Computed values

Within r²SCAN, In on Si's site next to interstitial F in diamond cubic Si (Fd-3m) (charge 0) (remark: such values missed their lab check; one k-point can split like atoms by about 0.3 eV; the frozen core may make Si's shifts 10 to 20% too large) is found to have a Si 2p binding energy shift relative to defect-free bulk in the initial-state approximation (single atom 2.6 Å from the defect centre) of -0.47 eV, a Si 2p binding energy shift relative to defect-free bulk in the initial-state approximation (single atom 2.7 Å from the defect centre) of 0.82 eV, a Si 2p binding energy shift relative to defect-free bulk in the initial-state approximation (single atom 2.8 Å from the defect centre) of -0.43 eV, a Si 2p binding energy shift relative to defect-free bulk in the initial-state approximation (single atom 2.9 Å from the defect centre) of -0.41 eV, a Si 2p binding-energy shift from the defect-free crystal in the initial-state approximation (average of 2 atoms 3.7 Å from the defect center) of -0.01 eV and an average initial-state Si 2p core-level shift (CLS, binding-energy scale) from pristine bulk for 2 atoms in the shell 3.8 Å from the defect center, lower in value of the shell's 2 environments of -0.06 eV.